## TaRuCoGa in F-43m, neutral tantalum-on-gallium antisite defect, 32-atom cell, from the pure elements
DFT (PBEsol) results
formation energy E_f: 1.07 eV

## BaYZn2Ge2 in P6_3/mmc, neutral yttrium vacancy, 36-atom cell, from the pure elements
r²SCAN+SOC results
remark: doubtful: it includes the strain energy of another functional's geometry
formation energy E_f: 3.24 eV

## TaMn4Ga in F-43m, neutral gallium-on-manganese antisite defect, 24-atom cell, from the pure elements
DFT (PBEsol) results
formation energy E_f: 0.22 eV

## TaMo in P4mm, neutral N interstitial, 24-atom cell, Ta-rich
PET-MAD-S 1.6 (machine-learned potential) results
formation energy E_f: -2.14 eV

## HfCoAl5 in P4/mmm, neutral Hf vacancy, 28-atom cell, from the pure elements
rSCAN results
remark: doubtful: it includes the strain energy of another functional's geometry
formation energy E_f: 1.72 eV

## Hf6NS in P-31c, neutral krypton at an interstitial site, 32-atom cell, from the pure elements
PET-OMAD-S (machine-learned potential) results
formation energy E_f: 6.05 eV

## Hf3VS8 in P2/m, neutral sulfur vacancy (site 3 of 4), 24-atom cell, from the pure elements
HSE06+D3(BJ) results
remark: doubtful: it includes the strain energy of another functional's geometry
formation energy E_f: 4.40 eV

## Sc8As3PTe3 in R-3m, neutral arsenic-on-tellurium antisite defect, 30-atom cell, from the pure elements
vdW-DF3-opt1 results
remark: doubtful: it includes the strain energy of another functional's geometry
formation energy E_f: -0.09 eV

## In2AlP3 in C2221, neutral P vacancy (next to 2 Al and 2 In), 24-atom cell, from the pure elements
DFT (r2SCAN) results
formation energy E_f: 3.51 eV

## Cd2Hg3Zn2Te7 in Cm, neutral tellurium vacancy (site 3 of 7), 42-atom cell, from the pure elements
AM05 results
remark: doubtful: it includes the strain energy of another functional's geometry
formation energy E_f: 2.50 eV

## Ga4PAs3 in P-4m2, neutral Ga-on-As antisite (site 2 of 2), 32-atom cell, from the pure elements
hybrid DFT (HSE06) results
remark: doubtful: it includes the strain energy of another functional's geometry
formation energy E_f: 2.53 eV

## HfFe4Al in F-43m, neutral hafnium-on-aluminum antisite defect, 24-atom cell, from the pure elements
hybrid DFT (HSE06) results
remark: doubtful: it includes the strain energy of another functional's geometry
formation energy E_f: 0.21 eV

## Ba3ScTa2O9 in P-3m1, neutral tantalum vacancy, 30-atom cell, from the pure elements
DFT (PBEsol) results
formation energy E_f: 11.89 eV

## ScNi2Zn10 in P-1, neutral zinc vacancy (site 5 of 6), 26-atom cell, from the pure elements
DFT (PBEsol) results
formation energy E_f: 1.26 eV

## TlMnVCl6 in P312, neutral chlorine vacancy, 27-atom cell, from the pure elements
MACE-MPA-0 (machine-learned potential) results
formation energy E_f: 2.14 eV

## Ba4Ag2Ga in R-3m, neutral silver vacancy, 28-atom cell, from the pure elements
DFT (r2SCAN) results
formation energy E_f: 0.63 eV